crystal  symmetry  functional  lowest zone-centre optic mode frequency (negative when imaginary) [cm⁻¹]
Mn₃PtPdNi₇  Pmmm  SevenNet-l3i5 (machine-learned potential)  78.01